First-principles data

We ran B2GP-PLYP-D3(BJ)//ωB97X-D3(BJ) on gaseous Ru(PMe3)⁻ (doublet, anion of: (trimethylphosphine)ruthenium) and found that its electronic energy of the S = 3/2 state relative to the S = 1/2 state is 0.23 eV. We ran B2GP-PLYP-D3(BJ)//ωB97X-D3(BJ) on gaseous FeCpEt(CO)⁺ (doublet, cation of: carbonyl(cyclopentadienyl)(ethyl)iron) (remark: spin-contaminated) and found that its electronic energy of the S = 3/2 state relative to the S = 1/2 state is 0.73 eV. We ran ωB97M-V//ωB97X-D3(BJ) on gaseous Ti(SH)2⁻ (doublet, anion of: bis(sulfanyl)titanium) (remark: a ground state's spin is unsure) and found that its electronic energy of the S = 3/2 state relative to the S = 1/2 state is 0.25 eV. We ran B2GP-PLYP-D3(BJ)//ωB97X-D3(BJ) on gaseous NH⁺ (doublet, cation of: imidogen) (remark: a ground state's spin is unsure) and found that its electronic energy of the S = 3/2 state relative to the S = 1/2 state is 0.02 eV. When gaseous RuCl4⁺ (doublet, cation of: ruthenium tetrachloride) is calculated with B2GP-PLYP-D3(BJ)//ωB97X-D3(BJ), the electronic energy of the S = 3/2 state relative to the S = 1/2 state is 0.36 eV. We ran B2GP-PLYP-D3(BJ)//ωB97X-D3(BJ) on gaseous RhCl2(OH)⁻ (doublet, anion of: dichloro(hydroxo)rhodium) and found that its electronic energy of the S = 3/2 state relative to the S = 1/2 state is 0.35 eV. We ran B2GP-PLYP-D3(BJ)//ωB97X-D3(BJ) on gaseous TaMe2 (name: dimethyltantalum) (remark: spin-contaminated) and found that its electronic energy of the S = 3/2 state relative to the S = 1/2 state is 0.14 eV. We ran B2GP-PLYP-D3(BJ)//ωB97X-D3(BJ) on gaseous Hf(MeCp)Me⁻ (doublet, anion of: methyl(methylcyclopentadienyl)hafnium) (remark: spin-contaminated) and found that its electronic energy of the S = 3/2 state relative to the S = 1/2 state is 0.54 eV. When gaseous RuH2(CO)⁺ (doublet, rearranged, cation of: carbonyldihydridoruthenium) is calculated with ωB97M-V//ωB97X-D3(BJ) (remark: a ground state's spin is unsure), the electronic energy of the S = 3/2 state relative to the S = 1/2 state is 0.07 eV. When gaseous MoCp(allyl)⁻ (doublet, anion of: (allyl)(cyclopentadienyl)molybdenum) is calculated with B2GP-PLYP-D3(BJ)//ωB97X-D3(BJ) (remark: a ground state's spin is unsure), the electronic energy of the S = 3/2 state relative to the S = 1/2 state is 0.38 eV. We ran r2SCAN-D4//ωB97X-D3(BJ) on gaseous FeI2(CO)3⁺ (doublet, rearranged, cation of: tricarbonyldiiodoiron) (remark: the quartet is spin-contaminated, so the true gap may differ much; a ground state's spin is unsure; lacks the spin-orbit correction) and found that its electronic energy of the S = 3/2 state relative to the S = 1/2 state is 0.59 eV. We ran B2GP-PLYP-D3(BJ)//ωB97X-D3(BJ) on gaseous MoOClBr⁻ (doublet, anion of: bromochlorooxomolybdenum) and found that its electronic energy of the S = 3/2 state relative to the S = 1/2 state is 0.32 eV. When gaseous HfCpMe⁻ (doublet, anion of: (cyclopentadienyl)(methyl)hafnium) is calculated with B2GP-PLYP-D3(BJ)//ωB97X-D3(BJ) (remark: spin-contaminated), the electronic energy of the S = 3/2 state relative to the S = 1/2 state is 0.51 eV. When gaseous FeBr(CO)3 (name: bromotricarbonyliron) is calculated with B2GP-PLYP-D3(BJ)//ωB97X-D3(BJ) (remark: a ground state's spin is unsure), the electronic energy of the S = 3/2 state relative to the S = 1/2 state is 0.47 eV. When gaseous Mo(CO)(PMe3)⁻ (doublet, anion of: carbonyl(trimethylphosphine)molybdenum) is calculated with ωB97M-V//ωB97X-D3(BJ) (remark: a ground state's spin is unsure; spin-contaminated), the electronic energy of the S = 3/2 state relative to the S = 1/2 state is 0.10 eV. We ran r2SCAN-D4//ωB97X-D3(BJ) on gaseous RhF3⁺ (doublet, cation of: rhodium trifluoride) (remark: a ground state's spin is unsure) and found that its electronic energy of the S = 3/2 state relative to the S = 1/2 state is -0.16 eV.